Computed values

derived from HSE06, and from the study of doping limits (r2SCAN+rVV10, against HSE06's band edges) gives marcasite-type OsP2 a span between the two doping limits of 3.14 eV.
DFT (r2SCAN) predicts that Ge2Sb2S5(0001) surface (space group P-3m1, No. 164) has a surface energy of 0.03 J/m2.
DFT (r2SCAN) predicts that chalcopyrite ZnSnAs2(211) surface has a surface energy of 0.69 J/m2.
r2SCAN+U gives NaPr2MnTi2O9 (space group P1, No. 1) (remark: 4f levels left out) a theoretical band gap of 1.00 eV.